## TlZr4C3 (P6_3/mmc, #194), face: (0 0 1), rich: Tl
r²SCAN results
surface formation energy of the most stable termination of the (001) facet at the upper limit of the thallium chemical potential: 1.00 J/m^2
work function of the most stable (001) termination in the Tl-rich limit: 4.39 eV